## Sc2AlGaO6 (R3)
r²SCAN results
conduction-band effective mass: 2.52 m0